amorphous 1:1:4 indium-gallium-zinc oxide, Zn atom (bonded to 5 O; 2.88 Å from the defect) at interstitial H (charge +1; as a hydroxyl; nearest metals Zn at 2.5 Å, In at 2.6 Å, Ga at 2.7 Å, In at 2.8 Å and Zn at 2.9 Å)
functional: r2SCAN meta-GGA
remark: not checked against measurements; a learned potential made the glass; without the cell's charged background, about 0.2 eV higher per unit of positive charge; with the core hole its sign may differ
Zn 1s XPS binding energy shift (initial-state approximation) referenced to the mean of all Zn sites in the defect-free film: -0.06 eV
defect-induced initial-state shift in the Zn 1s binding energy of the same atom: 0.04 eV

underdense amorphous InGaZnO4 of density 5.24 g/cm³, Zn atom (bonded to 4 O and 1 H; to 4 O without the defect; 1.77 Å from the defect) at interstitial H (charge -1; as H on metal; nearest metals Ga at 1.6 Å, Zn at 1.8 Å, Ga at 3.0 Å, Zn at 3.2 Å and Ga at 3.3 Å)
functional: r2SCAN meta-GGA
remark: not checked against measurements; a learned potential made the glass; usually not the lowest form at this charge; without the cell's charged background, about 0.2 eV higher per unit of positive charge; with the core hole its sign may differ
Zn 1s XPS binding energy shift (initial-state approximation) referenced to the mean of all Zn sites in the defect-free film: -0.18 eV
defect-induced initial-state shift in the Zn 1s binding energy of the same atom: -0.12 eV

amorphous indium zinc oxide with an atomic In:Zn ratio of 1:3, Zn atom (neighbours O at 1.94, 1.97, 1.99 and 2.09 Å; nearest metal Zn at 2.94 Å; 2.28 Å from the defect) at interstitial H (charge +1; as a hydroxyl; nearest metals Zn at 2.3 Å, Zn at 2.3 Å, Zn at 2.5 Å, Zn at 2.5 Å and In at 2.6 Å)
functional: r2SCAN meta-GGA
remark: not checked against measurements; a learned potential made the glass; without the cell's charged background, about 0.2 eV higher per unit of positive charge; with the core hole its sign may differ
Zn 1s XPS binding energy shift (initial-state approximation) referenced to the mean of all Zn sites in the defect-free film: 0.21 eV
defect-induced initial-state shift in the Zn 1s binding energy of the same atom: 0.35 eV

amorphous indium zinc oxide with an atomic In:Zn ratio of 1:2, Zn atom (bonded to 4 O; 3.60 Å from the defect) (the lower in shift of 2 such) at an O vacancy holding one H (charge -1; as H on metal; the missing O was bonded to 1 In and 3 Zn; nearest metals In at 1.9 Å, Zn at 1.9 Å, Zn at 2.3 Å, Zn at 2.4 Å and Zn at 3.6 Å)
functional: r2SCAN meta-GGA
remark: not checked against measurements; a learned potential made the glass; it may ionize in a larger cell; metals trap two of the electrons, and in HSE06 such forms are almost never as stable as charge +1; without the cell's charged background, about 0.2 eV higher per unit of positive charge; with the core hole its sign may differ
Zn 1s XPS binding energy shift (initial-state approximation) referenced to the mean of all Zn sites in the defect-free film: -0.13 eV
defect-induced initial-state shift in the Zn 1s binding energy of the same atom: 0.02 eV

amorphous In-Ga-Zn oxide (In:Ga:Zn = 4:2:3), Zn atom (bonded to 4 O; 2.56 Å from the defect) at interstitial H (charge +1; as a hydroxyl; nearest metals Zn at 2.2 Å, Zn at 2.6 Å, In at 2.6 Å, In at 2.7 Å and In at 2.8 Å)
functional: r2SCAN meta-GGA
remark: not checked against measurements; a learned potential made the glass; without the cell's charged background, about 0.2 eV higher per unit of positive charge; with the core hole its sign may differ
Zn 1s XPS binding energy shift (initial-state approximation) referenced to the mean of all Zn sites in the defect-free film: 0.08 eV
defect-induced initial-state shift in the Zn 1s binding energy of the same atom: 0.34 eV

amorphous indium zinc oxide with an atomic In:Zn ratio of 1:1, Zn atom (neighbours O at 1.96, 1.97 and 1.98 Å; H at 1.76 Å; nearest metal Zn at 2.76 Å; 1.76 Å from the defect) at an O vacancy holding one H (charge +1; as H on metal; the missing O was bonded to 1 In and 3 Zn; nearest metals Zn at 1.7 Å, In at 2.2 Å, Zn at 2.4 Å, Zn at 2.5 Å and In at 3.3 Å)
functional: r2SCAN meta-GGA
remark: not checked against measurements; a learned potential made the glass; without the cell's charged background, about 0.2 eV higher per unit of positive charge; with the core hole its sign may differ
Zn 1s XPS binding energy shift (initial-state approximation) referenced to the mean of all Zn sites in the defect-free film: 0.51 eV
defect-induced initial-state shift in the Zn 1s binding energy of the same atom: 0.54 eV

amorphous 2:1:1 indium-gallium-zinc oxide, Zn atom (bonded to 4 O; 2.56 Å from the defect) at interstitial H (charge +1; as a hydroxyl; nearest metals Ga at 2.5 Å, Zn at 2.6 Å, In at 2.7 Å, Zn at 2.8 Å and In at 3.0 Å)
functional: r2SCAN meta-GGA
remark: not checked against measurements; a learned potential made the glass; includes a lasting rearrangement of the glass; without the cell's charged background, about 0.2 eV higher per unit of positive charge; with the core hole its sign may differ
Zn 1s XPS binding energy shift (initial-state approximation) referenced to the mean of all Zn sites in the defect-free film: 0.28 eV
defect-induced initial-state shift in the Zn 1s binding energy of the same atom: 0.02 eV

amorphous 1:1:2 indium-gallium-zinc oxide, Zn atom (bonded to 4 O; to 5 O without the defect; 2.39 Å from the defect) at an O vacancy holding one H (charge +1; as H on metal; the missing O was bonded to 1 In, 1 Ga and 2 Zn; nearest metals In at 2.0 Å, Zn at 2.3 Å, Zn at 2.4 Å, Ga at 2.7 Å and Zn at 3.5 Å)
functional: r2SCAN meta-GGA
remark: not checked against measurements; a learned potential made the glass; includes a lasting rearrangement of the glass; without the cell's charged background, about 0.2 eV higher per unit of positive charge; with the core hole its sign may differ
Zn 1s XPS binding energy shift (initial-state approximation) referenced to the mean of all Zn sites in the defect-free film: 0.11 eV
defect-induced initial-state shift in the Zn 1s binding energy of the same atom: -0.10 eV

amorphous In-Ga-Zn oxide (In:Ga:Zn = 2:2:1), Zn atom (bonded to 3 O; 3.44 Å from the defect) at interstitial H (charge -1; as H on metal; nearest metals In at 1.8 Å, In at 2.1 Å, Ga at 3.3 Å, Zn at 3.4 Å and In at 3.6 Å)
functional: r2SCAN meta-GGA
remark: not checked against measurements; a learned potential made the glass; usually not the lowest form at this charge; without the cell's charged background, about 0.2 eV higher per unit of positive charge; with the core hole its sign may differ
Zn 1s XPS binding energy shift (initial-state approximation) referenced to the mean of all Zn sites in the defect-free film: -0.03 eV
defect-induced initial-state shift in the Zn 1s binding energy of the same atom: -0.14 eV

amorphous 5:1:6 indium-gallium-zinc oxide, Zn atom (bonded to 3 O; to 4 O without the defect; 1.74 Å from the defect) at an O vacancy (charge 0; the missing O was bonded to 2 In and 2 Zn; nearest metals Zn at 1.7 Å, In at 1.8 Å, In at 2.0 Å, Zn at 2.4 Å and Zn at 3.1 Å)
functional: r2SCAN meta-GGA
remark: not checked against measurements; a learned potential made the glass; with the core hole its sign may differ
Zn 1s XPS binding energy shift (initial-state approximation) referenced to the mean of all Zn sites in the defect-free film: 0.92 eV
defect-induced initial-state shift in the Zn 1s binding energy of the same atom: 0.91 eV

amorphous Ga-Zn oxide (Ga:Zn = 2:1), Zn atom (bonded to 4 O; 2.85 Å from the defect) at interstitial H (charge +1; as a hydroxyl; nearest metals Ga at 2.4 Å, Zn at 2.5 Å, Ga at 2.7 Å, Ga at 2.8 Å and Zn at 2.8 Å)
functional: r2SCAN meta-GGA
remark: not checked against measurements; a learned potential made the glass; without the cell's charged background, about 0.2 eV higher per unit of positive charge; with the core hole its sign may differ
Zn 1s XPS binding energy shift (initial-state approximation) referenced to the mean of all Zn sites in the defect-free film: 0.21 eV
defect-induced initial-state shift in the Zn 1s binding energy of the same atom: 0.60 eV

amorphous 3:1:2 indium-gallium-zinc oxide, Zn atom (bonded to 4 O; 2.48 Å from the defect) at interstitial H (charge -1; as a hydroxyl; nearest metals Zn at 2.5 Å, Ga at 2.6 Å, Zn at 2.6 Å, Zn at 2.6 Å and In at 2.7 Å)
functional: r2SCAN meta-GGA
remark: not checked against measurements; a learned potential made the glass; it may ionize in a larger cell; metals trap two of the electrons, and in HSE06 such forms are almost never as stable as charge +1; includes a lasting rearrangement of the glass; without the cell's charged background, about 0.2 eV higher per unit of positive charge; with the core hole its sign may differ
Zn 1s XPS binding energy shift (initial-state approximation) referenced to the mean of all Zn sites in the defect-free film: 0.40 eV
defect-induced initial-state shift in the Zn 1s binding energy of the same atom: 0.14 eV

amorphous 2:1:2 indium-gallium-zinc oxide, Zn atom (bonded to 5 O; 2.79 Å from the defect) at an O vacancy holding one H (charge -1; as H on metal; the missing O was bonded to 2 Ga and 1 Zn; nearest metals Zn at 1.7 Å, Ga at 1.8 Å, Ga at 2.6 Å, Zn at 2.9 Å and In at 3.2 Å)
functional: r2SCAN meta-GGA
remark: not checked against measurements; a learned potential made the glass; it may ionize in a larger cell; metals trap two of the electrons, and in HSE06 such forms are almost never as stable as charge +1; includes a lasting rearrangement of the glass; without the cell's charged background, about 0.2 eV higher per unit of positive charge; with the core hole its sign may differ
Zn 1s XPS binding energy shift (initial-state approximation) referenced to the mean of all Zn sites in the defect-free film: 0.04 eV
defect-induced initial-state shift in the Zn 1s binding energy of the same atom: -0.27 eV

amorphous 1:3:6 indium-gallium-zinc oxide, Zn atom (bonded to 4 O; 3.43 Å from the defect) at an O vacancy holding one H (charge +1; as H on metal; the missing O was bonded to 1 Ga and 3 Zn; nearest metals Zn at 1.8 Å, Zn at 1.9 Å, Zn at 2.3 Å, Ga at 2.8 Å and Zn at 3.3 Å)
functional: r2SCAN meta-GGA
remark: not checked against measurements; a learned potential made the glass; without the cell's charged background, about 0.2 eV higher per unit of positive charge; with the core hole its sign may differ
Zn 1s XPS binding energy shift (initial-state approximation) referenced to the mean of all Zn sites in the defect-free film: 0.00 eV
defect-induced initial-state shift in the Zn 1s binding energy of the same atom: 0.08 eV

amorphous gallium zinc oxide with an atomic Ga:Zn ratio of 1:1, Zn atom (neighbours O at 1.80, 1.88 and 1.98 Å; nearest metal Zn at 2.71 Å; 2.51 Å from the defect) at an O vacancy (charge +2; the missing O was bonded to 2 Ga and 2 Zn; nearest metals Ga at 1.8 Å, Ga at 2.4 Å, Zn at 2.5 Å, Zn at 2.8 Å and Zn at 2.8 Å)
functional: r2SCAN meta-GGA
remark: not checked against measurements; a learned potential made the glass; includes a lasting rearrangement of the glass; without the cell's charged background, about 0.2 eV higher per unit of positive charge; with the core hole its sign may differ
Zn 1s XPS binding energy shift (initial-state approximation) referenced to the mean of all Zn sites in the defect-free film: 0.65 eV
defect-induced initial-state shift in the Zn 1s binding energy of the same atom: 0.78 eV

amorphous 5:1:3 indium-gallium-zinc oxide, Zn atom (bonded to 5 O; to 4 O without the defect; 3.24 Å from the defect) at an O vacancy (charge 0; the missing O was bonded to 4 In; nearest metals In at 1.7 Å, In at 1.9 Å, In at 2.1 Å, In at 2.6 Å and Zn at 3.2 Å)
functional: r2SCAN meta-GGA
remark: not checked against measurements; a learned potential made the glass; it may ionize in a larger cell; with the core hole its sign may differ
Zn 1s XPS binding energy shift (initial-state approximation) referenced to the mean of all Zn sites in the defect-free film: -0.24 eV
defect-induced initial-state shift in the Zn 1s binding energy of the same atom: -0.11 eV

amorphous indium zinc oxide with an atomic In:Zn ratio of 1:5, Zn atom (bonded to 5 O; to 4 O without the defect; 3.60 Å from the defect) at an O vacancy holding one H (charge -1; as H on metal; the missing O was bonded to 4 Zn; nearest metals Zn at 1.8 Å, Zn at 1.9 Å, Zn at 2.2 Å, Zn at 2.8 Å and Zn at 3.4 Å)
functional: r2SCAN meta-GGA
remark: not checked against measurements; a learned potential made the glass; it may ionize in a larger cell; metals trap two of the electrons, and in HSE06 such forms are almost never as stable as charge +1; without the cell's charged background, about 0.2 eV higher per unit of positive charge; with the core hole its sign may differ
Zn 1s XPS binding energy shift (initial-state approximation) referenced to the mean of all Zn sites in the defect-free film: 0.84 eV
defect-induced initial-state shift in the Zn 1s binding energy of the same atom: -0.11 eV

amorphous In-Ga-Zn oxide (In:Ga:Zn = 2:1:3), Zn atom (bonded to 4 O; 3.87 Å from the defect) at interstitial H (charge -1; as H on metal; nearest metals Ga at 1.7 Å, Zn at 2.0 Å, Zn at 2.4 Å, Zn at 2.8 Å and Zn at 3.2 Å)
functional: r2SCAN meta-GGA
remark: not checked against measurements; a learned potential made the glass; usually not the lowest form at this charge; without the cell's charged background, about 0.2 eV higher per unit of positive charge; with the core hole its sign may differ
Zn 1s XPS binding energy shift (initial-state approximation) referenced to the mean of all Zn sites in the defect-free film: -0.29 eV
defect-induced initial-state shift in the Zn 1s binding energy of the same atom: -0.36 eV

amorphous gallium zinc oxide with an atomic Ga:Zn ratio of 1:2, Zn atom (with a share of the trapped electrons; neighbours O at 1.95 and 2.09 Å; nearest metal Ga at 2.49 Å; 1.45 Å from the defect) at an O vacancy (charge 0; the missing O was bonded to 1 Ga and 2 Zn; nearest metals Zn at 1.4 Å, Ga at 1.5 Å, Zn at 2.2 Å, Ga at 3.2 Å and Ga at 3.5 Å)
functional: r2SCAN meta-GGA
remark: not checked against measurements; a learned potential made the glass; with the core hole its sign may differ
Zn 1s XPS binding energy shift (initial-state approximation) referenced to the mean of all Zn sites in the defect-free film: 0.95 eV
defect-induced initial-state shift in the Zn 1s binding energy of the same atom: 0.90 eV

amorphous 2:3:1 indium-gallium-zinc oxide, Zn atom (with a share of the trapped electrons; neighbours O at 2.01, 2.03 and 2.05 Å; nearest metal In at 2.70 Å; 3.5 Å from the defect) at interstitial H (charge -1; as a hydroxyl; nearest metals Ga at 2.3 Å, Ga at 2.4 Å, Ga at 2.5 Å, In at 2.5 Å and In at 2.8 Å)
functional: r2SCAN meta-GGA
remark: not checked against measurements; a learned potential made the glass; it may ionize in a larger cell; metals trap two of the electrons, and in HSE06 such forms are almost never as stable as charge +1; without the cell's charged background, about 0.2 eV higher per unit of positive charge; with the core hole its sign may differ
Zn 1s XPS binding energy shift (initial-state approximation) referenced to the mean of all Zn sites in the defect-free film: 0.33 eV
defect-induced initial-state shift in the Zn 1s binding energy of the same atom: 0.49 eV

amorphous 4:1:1 indium-gallium-zinc oxide, Zn atom (bonded to 4 O; 3.04 Å from the defect) at an O vacancy (charge +2; the missing O was bonded to 3 In and 1 Ga; nearest metals In at 2.2 Å, Ga at 2.2 Å, In at 2.4 Å, In at 2.7 Å and Zn at 3.0 Å)
functional: r2SCAN meta-GGA
remark: not checked against measurements; a learned potential made the glass; includes a lasting rearrangement of the glass; without the cell's charged background, about 0.2 eV higher per unit of positive charge; with the core hole its sign may differ
Zn 1s XPS binding energy shift (initial-state approximation) referenced to the mean of all Zn sites in the defect-free film: 0.35 eV
defect-induced initial-state shift in the Zn 1s binding energy of the same atom: 0.18 eV

amorphous 1:3:2 indium-gallium-zinc oxide, Zn atom (bonded to 4 O; 3.86 Å from the defect) at interstitial H (charge -1; as a hydroxyl; nearest metals Zn at 2.6 Å, In at 2.6 Å, In at 2.7 Å, Ga at 3.0 Å and Ga at 3.1 Å)
functional: r2SCAN meta-GGA
remark: not checked against measurements; a learned potential made the glass; metals trap two of the electrons, and in HSE06 such forms are almost never as stable as charge +1; without the cell's charged background, about 0.2 eV higher per unit of positive charge; with the core hole its sign may differ
Zn 1s XPS binding energy shift (initial-state approximation) referenced to the mean of all Zn sites in the defect-free film: -0.40 eV
defect-induced initial-state shift in the Zn 1s binding energy of the same atom: -0.23 eV

amorphous 10:1:1 indium-gallium-zinc oxide, Zn atom (bonded to 4 O; 3.41 Å from the defect) at an O vacancy holding one H (charge +1; as H on metal; the missing O was bonded to 4 In; nearest metals In at 2.2 Å, In at 2.2 Å, In at 2.5 Å, In at 3.1 Å and Zn at 3.4 Å)
functional: r2SCAN meta-GGA
remark: not checked against measurements; a learned potential made the glass; without the cell's charged background, about 0.2 eV higher per unit of positive charge; with the core hole its sign may differ
Zn 1s XPS binding energy shift (initial-state approximation) referenced to the mean of all Zn sites in the defect-free film: 0.34 eV
defect-induced initial-state shift in the Zn 1s binding energy of the same atom: 0.06 eV